Crystal, Space group, System, Theory, Result
GeSiCSn, No. 160, "(11-20) slab, film 7.4 angstroms in thickness", PBEsol, ionization potential (IP) 4.56 eV
Ni2Si, Fm-3m, "neutral Si vacancy, 24-atom cell, Ni-rich", SevenNet-l3i5 (machine-learned potential), ΔEf 1.35 eV